Calculated properties

Crystal & Symmetry & Case & Functional & Theoretical band-gap energy [eV] \\
\hline
SnGeSi7C3 & No. 8 & -4.5% biaxial strain in the (001) plane, other dimensions held & r²SCAN & 0.00 \\
MgLi2Cl4 & No. 65 & - & RS-DDH & 8.77 \\